compound & case & functional & defect's donor level, below the conduction-band bottom [eV] & defect's deepest level, from the nearer band edge [eV] \\
\hline
β-MoMgO4 & O-site vacancy (VO) & r²SCAN, against HSE06's band edges & 1.81 & 2.51 \\